DFT results

At the PBE level, the (001) surface of tetragonal TaSi2 (tantalum disilicide) (I4/mmm, tetragonal) (8.2 Å slab) shows a density of states within about 0.2 eV of the Fermi energy of 0.382 states/eV per atom.
According to r²SCAN+rVV10, the (110) surface of tetragonal Al2CoRu (P4/mmm, tetragonal) (10.3 Å slab) has a density of states within about 0.2 eV of the Fermi energy of 0.693 states/eV per atom.